Pa2Mo (I4/mmm), (102) surface by DFT-r2SCAN => work function 3.44 eV
TiGeSi (Cmcm), (0 1 0) surface by DFT-r2SCAN => work function 4.16 eV
NiPrGe$_{2}$ (Cmcm), (1 1 1) surface, nonmagnetic calculation by DFT-r2SCAN => work function 4.00 eV
V$_{5}$Ge$_{3}$ (I4/mcm), (1 1 0) surface by DFT-r2SCAN => work function 4.75 eV
VFeSbO$_{6}$ (P4$_{2}$nm), (1 1 0) surface by r2SCAN+U+rVV10 => work function 5.72 eV
Sn$_{2}$Cu$_{2}$Ca (P4/nmm), (1 1 0) surface by DFT-r2SCAN => work function 4.12 eV
Th$_{5}$AsSe$_{4}$ (Immm), (1 0 5) surface by DFT-PBEsol => work function 2.74 eV
SnTbGe (Cmcm), (1 1 1) surface by r2SCAN+rVV10 => work function 3.92 eV